First-principles data

With HSE, we obtain for AtK (F-43m) a formation energy from the elements of -1.64 eV per atom. With GGA-PBEsol, we obtain for AgIn5 (Cmmm) (-1.6% (100) biaxial strain) a V/N of 23.3 Å³ per atom.